Simulation summary

compound	space group	system	method	N(E) within ~0.2 eV of EF [states/eV per atom]
InB3As4	R3m, No. 160	under an applied pressure of 10 GPa	HSE12	0.124